First-principles data

Formula & Space group & Case & Method & Remark & Result & measured \\
\hline
EuPbSeTe & R3m & - & SevenNet-0 (machine-learned potential) & without LO-TO splitting & highest Γ-point phonon frequency 126 cm^-1 & - \\
Hf2Ti2VN5 & C2/m & -1% biaxial strain in the (001) plane & r2SCAN & - & longest Hf–neighbour distance in the first coordination sphere 2.290 Å; strain component in the direction normal to (001) 0.706 % & - \\
Au3PdCu4Sn4 & Amm2 & - & PBEsol & - & longest Sn–neighbour distance in the first coordination sphere 2.898 Å & - \\
TiO2 & Pnma & +3% biaxial strain in the (001) plane, other dimensions held & LDA & - & electron band mass 0.92 m0 & unstrained TiO2 (anatase, I41/amd): electron mass = 1 m_e (single crystal) \\
HfTiSnSiO$_{8}$ & I$\bar{4}$m2 & - & PBE & doubtful: the k-points may have missed a band edge, or a crossing of bands & electron band mass 2.52 m0 & - \\
In$_{4}$YAl$_{3}$N$_{8}$ & Cm & - & SCAN & - & computed minimum direct energy gap 1.305 eV & - \\
Cd$_{2}$Mn$_{2}$PAs & P4mm & - & MACE-MPA-0 (machine-learned potential) & - & mean atomic volume 16.9 A^3/atom & - \\
Cr$_{2}$VC$_{2}$ & Cmcm & - & PBE & - & ΔH$_{f}$ -0.19 eV per atom & - \\
AgNiCu2Al4 & Pmmm & - & PBEsol & doubtful: it includes the strain energy of another functional's geometry & ΔH$_{f}$ -0.25 eV per atom & - \\
TaSbO5 & Pm & +1.2% uniaxial strain along [010] & PBE & - & strain energy 3.134 meV atom⁻¹; uniaxial stress (tension positive) 6.539 GPa & - \\
LaZn3Si2 & P6/mmm & started as P6/mmm & PBEsol & - & electronic DOS in a window of about ±0.4 eV centered on the Fermi energy 0.436 states/eV per atom & - \\
Ta$_{3}$NbCo$_{8}$ & R3m & - & r2SCAN+rVV10 & doubtful: it includes the strain energy of another functional's geometry & ΔH$_{f}$ -0.11 eV per atom & - \\
ScY$_{2}$AlN$_{4}$ & P4mm & with the lattice vectors of ScIn$_{2}$AlN$_{4}$ & PBE & - & ⟨d$_{NN}$⟩ 2.105 Å; mean bond length between the Y site and its 6 nearest neighbours 2.324 Å & - \\
Hf2TaNbN4 & P-6m2 & P-6m2 order with 40% unlike pairs & PBEsol & - & mean atomic volume 10.8 A^3/atom & - \\
HgZn3SeSTe2 & Cm & - & LDA & - & computed band gap E$_{g}$ 0.44 eV & - \\
Nb$_{4}$Pb$_{4}$C$_{5}$Ge$_{3}$ & P3m1 & - & LDA & doubtful: it includes the strain energy of another functional's geometry & ΔH$_{f}$ 0.82 eV per atom & - \\